Simulation summary

| formula | symmetry | case | functional | result | experimental value |
|---|---|---|---|---|---|
| spinel In5AgS8 | - | - | PBEsol | unit-cell edge length a 10.80 Å; crystal density 4.941 g/cm³; average nearest-neighbour interatomic distance 2.510 Å; shortest S nearest-neighbour distance 2.462 Å; longest S bond length in the first coordination shell 2.674 Å | In5AgS8 (spinel, Fd-3m): density = 4.85 g/cm³ (directly measured, not X-ray) |
| Ti3Sr2BaO9 | P-3m1 | -2% (0001) biaxial strain | PBE | unit-cell edge length a 5.508 Å; lattice parameter c 6.960 Å; crystal density 5.449 g/cm³; average nearest-neighbour interatomic distance 2.125 Å; shortest O nearest-neighbour distance 1.965 Å; longest O bond length in the first coordination shell 1.972 Å | - |
| Sn2S2SeTe | P3m1 | - | PBE+D3(BJ) | unit-cell edge length a 3.790 Å; lattice parameter c 12.15 Å; crystal density 5.580 g/cm³; average nearest-neighbour interatomic distance 2.704 Å; shortest S nearest-neighbour distance 2.619 Å; longest S bond length in the first coordination shell 2.628 Å | - |
| Ge4SSe2Te | Pm | - | r2SCAN+rVV10 | unit-cell edge length a 4.581 Å; lattice parameter b 3.844 Å; lattice parameter c 11.00 Å; crystal density 5.212 g/cm³; average nearest-neighbour interatomic distance 2.527 Å; interaxial angle β in the conventional cell 90.64 deg | - |
| Ti3Co3GeSi2 | P-62m | -1.6% biaxial strain in the (0001) plane | PBE | unit-cell edge length a 5.953 Å; lattice parameter c 3.833 Å; crystal density 6.341 g/cm³; average nearest-neighbour interatomic distance 2.403 Å; shortest Ge nearest-neighbour distance 2.414 Å; longest Ge bond length in the first coordination shell 2.656 Å | - |
| rutile (TiO2) | - | -0.8% [001] uniaxial strain | PBE | unit-cell edge length a 4.659 Å; lattice parameter c 2.944 Å; crystal density 4.150 g/cm³; average nearest-neighbour interatomic distance 1.954 Å; shortest Ti nearest-neighbour distance 1.954 Å; longest Ti bond length in the first coordination shell 2.009 Å | unstrained TiO2 (rutile, P42/mnm): a = 4.58, c = 2.95 Å, density = 4.1 g/cm³ (powder) |
| Mn3Cd2MgTe6 | P4/mmm | at a pressure of 2 GPa | PBEsol | unit-cell edge length a 4.059 Å; lattice parameter c 17.39 Å; crystal density 6.835 g/cm³; average nearest-neighbour interatomic distance 2.861 Å; shortest Cd nearest-neighbour distance 2.871 Å; longest Cd bond length in the first coordination shell 2.954 Å | - |
| CoNi2Si6 | Immm | - | PBEsol | unit-cell edge length a 3.779 Å; lattice parameter b 5.350 Å; lattice parameter c 11.32 Å; crystal density 5.005 g/cm³; average nearest-neighbour interatomic distance 2.302 Å; shortest Si nearest-neighbour distance 2.295 Å | - |
| Sn3GeS4Se4 | P-3m1 | - | r2SCAN+D3(BJ) | unit-cell edge length a 3.686 Å; lattice parameter c 24.16 Å; crystal density 5.098 g/cm³; average nearest-neighbour interatomic distance 2.598 Å | - |
| Si2CGe | P3m1 | - | PBEsol | unit-cell edge length a 3.444 Å; lattice parameter c 17.64 Å; crystal density 3.872 g/cm³; average nearest-neighbour interatomic distance 2.050 Å; shortest Ge nearest-neighbour distance 2.262 Å; longest Ge bond length in the first coordination shell 2.382 Å | - |
| HgMgS2 | R3m | - | r2SCAN | unit-cell edge length a 4.107 Å; lattice parameter c 19.95 Å; crystal density 4.939 g/cm³; average nearest-neighbour interatomic distance 2.479 Å | - |
| NbO2 | C2/m | +1.2% (100) biaxial strain | r2SCAN | unit-cell edge length a 13.10 Å; lattice parameter b 3.913 Å; lattice parameter c 6.920 Å; crystal density 5.053 g/cm³; average nearest-neighbour interatomic distance 1.936 Å; shortest Nb nearest-neighbour distance 1.778 Å | unstrained NbO2 (I41/a): density = 5.9 g/cm³ (single crystal, 293 K) |